DFT results

[r2SCAN+rVV10] OH-terminated α-cristobalite SiO2(101) with 4.9 single Si-OH groups per nm², band of the antisymmetric Mo-N stretch of N bonded to two C and Mo (mixed with the symmetric N-C stretch of CH3 bonded to N; rock of CH3 bonded to N; one mode per cell) at the reacting site after the step O-Mo(NMe2)3* → O-MoH(NMe2)2* + MeN=CH2 (earlier: Mo(NMe2)4 binds at O-H and loses NMe2 as HNMe2), 1.6 nm² supercell (remark: the product may have lower forms): mean length of the bonds involved in the stretch = 1.901 angstrom, bond-projected interatomic force constant in Cartesian coordinates = 21.0 eV/Å², relative contribution of the named vibration to the band = 44 %